Within r²SCAN, Nb substituting for In in thortveitite-type In2Ge2O7 (C2/m) (1 in 6) is found to have an energy of substitution of -0.73 eV.
Ti_{Hf} in CaHfIr (P4/nmm, no. 129) (1 out of 8) was studied in r²SCAN, where its energy of substitution equals 0.18 eV.
Within r²SCAN, Ca substituting for Sr (15-fold site) in Sr3PtSn3 (P-1) (1 in 12) is found to have an energy of substitution of 0.05 eV.
Within PET-MAD-S 1.6 (machine-learned potential), Sb_{Ge} in Cr₃Ge (Pm3̄n, no. 223) (1 out of 8) is found to have an energy of substitution of 1.45 eV.
Within GGA-PBEsol, In_{Si} (site 1 of 2) in C₅Mo₂Si₂Ti (P3m1, no. 156) (1 out of 8) is found to have an energy of substitution of 2.71 eV.
As_{O} (site 3 of 3) in Ba₂F₄O₃W (Cc, no. 9) (1 out of 12) was studied in HSE, where its energy of substitution equals 6.99 eV.
Within r²SCAN+rVV10+SOC, Si substituting for Ga (site 3 of 4) in Ga2AlAsSb2 (Pm) (1 in 8) (remark: doubtful: it includes the strain energy of another functional's geometry) is found to have an energy of substitution of 1.44 eV.
Ag_{Mg} (11-fold site) in Mg₃Pt₂Sn₂ (P6₃/mmc, no. 194) (1 out of 18) was studied in r²SCAN, where its energy of substitution equals 0.47 eV.
Within LDA, Bi substituting for Si in Cu2MnSiSe4 (Pmn21) (1 in 4) (remark: doubtful: it includes the strain energy of another functional's geometry) is found to have an energy of substitution of 1.23 eV.
Within GGA-PBEsol, Sn_{Sb} (next to 3 K and 8 Rb) in KNaRb₄Sb₂ (P6̄m2, no. 187) (1 out of 8) is found to have an energy of substitution of 1.53 eV.
Sr_{Mg} in B₄Mg (Pnma, no. 62) (1 out of 8) was studied in PET-OMAD-S (machine-learned potential), where its energy of substitution equals 0.03 eV.
Cd_{In} (site 1 of 5) in Al₂In₅Sb₇ (Cm, no. 8) (1 out of 15) was studied in PET-OMat-S (machine-learned potential), where its energy of substitution equals 0.38 eV.
Si_{Sb} in InPd₂Sb (P6̄m2, no. 187) (1 out of 8) was studied in TPSS (remark: doubtful: it includes the strain energy of another functional's geometry), where its energy of substitution equals 0.39 eV.
Within r²SCAN, Cu_{Au} in AuGa₂Pd₂ (P4/mbm, no. 127) (1 out of 6) is found to have an energy of substitution of 0.36 eV.
Within SCAN+rVV10, I_{Te} in Pb₃S₂Te (P1̄, no. 2) (1 out of 4) (remark: doubtful: it includes the strain energy of another functional's geometry) is found to have an energy of substitution of -0.07 eV.
As_{Se} (site 2 of 3) in Pb₃SSe₃Sn (Pmm2, no. 25) (1 out of 12) was studied in HSE (remark: doubtful: the cells may differ in a second way, such as a distortion that only some of them made, so their differences needn't come from the stated change), where its energy of substitution equals 1.33 eV.